DFT results

Within HSE06, Te-site Se (site 2 of 3) in a sheet of Mo2STe3 (1 in 18) (remark: doubtful) is found to have an IP of 5.62 eV.

The (10-10) surface plane of KCrS2 in P-3m1 (9.3 Å film) was studied in PBEsol, where its IP equals 3.80 eV.

The (100) surface plane of GaAl4P4As in Imm2 (3.9 Å film) was studied in PBEsol, where its IP equals 5.86 eV.

The (010) surface of GeSi5 in P2/c (10.9 Å film, hydrogen-capped) was studied in mTASK (remark: doubtful: the cell's symmetry or starting geometry may have kept it from a lower structure), where its IP equals 5.07 eV.

The (110) surface plane of BeSiSb2 in I-42d (12.3 Å film) was studied in LAK, where its IP equals 4.88 eV.

Within HSE06, the (100) surface plane of KHSe3 in P-1 (6.3 Å film) is found to have an IP of 5.11 eV.

Within HSE06+D3, a freestanding sheet of NaTaOCl4 in C2/m (2 layers) (remark: doubtful: the cells may differ in a second way, such as a distortion that only some of them made, so their differences needn't come from the stated change) is found to have an IP of 8.95 eV.

Within N12, the (100) surface plane of Ca2CdSbBi in Cmc2_1 (9.3 Å film) is found to have an IP of 3.55 eV.

The (010) surface of SrCa4O5 in C2/m (6.8 Å film) was studied in r2SCAN, where its IP equals 3.67 eV.

A freestanding sheet of Sn4TeS7 was studied in HISS+SOC (remark: doubtful), where its IP equals 6.92 eV.

The (010) surface plane of Ga3Al2PAs4 in Cm (8.0 Å film) was studied in PBEsol, where its IP equals 5.22 eV.

A film, in (010) orientation, of Ba2InPbP (about 10 Å thick (on the ordered crystal's own axes)) was studied in optPBE-vdW, where its IP equals 3.43 eV.

The (001) surface plane of SrHN in Cmcm (10.8 Å film) was studied in LDA, where its IP equals 3.01 eV.

Within mBEEF, a freestanding sheet of BiSF in P3m1 (1 layer) (remark: doubtful) is found to have an IP of 7.53 eV.

Within HLE16, the (010) surface plane of CdHg2S3 in Cc (12.4 Å film) is found to have an IP of 7.29 eV.

The (110) surface plane of PtAgO2 in C2/m (8.8 Å film) was studied in mBEEF, where its IP equals 5.87 eV.

Within HSE06, the (001) surface of Ra2PdO3 in Immm (13.5 Å film) is found to have an IP of 2.85 eV.

The (100) surface plane of MgCd4Se5 in I-4 (9.6 Å film) was studied in r²SCAN+D3(BJ), where its IP equals 5.76 eV.

Measurements on In2O3 (Ia-3) find an ionisation energy of 8.15 eV. The (11-20) surface of corundum-type In2O3 in R-3c (5.5 Å film) was studied in HSE06, where its IP equals 7.40 eV.

A neutral Y monovacancy in a sheet of YHSe2 (32-atom cell) was studied in r²SCAN+D3(BJ)-ATM (remark: doubtful), where its IP equals 5.33 eV.

A (001) film of KHgSe (about 7 Å thick (on the ordered crystal's own axes), with Cs for the outermost K) was studied in optB88-vdW, where its IP equals 2.33 eV.

Within r2SCAN, the (11-20) surface plane of Cd5S2Se3 in R3m (8.5 Å film) is found to have an IP of 6.09 eV.

Within HSE03, the (001) surface plane of CaSn2Te3 in Immm (13.4 Å film) is found to have an IP of 4.91 eV.

A freestanding sheet of InSb3S2Te4 in P1 (1 layer) was studied in vdW-DF, where its IP equals 5.49 eV.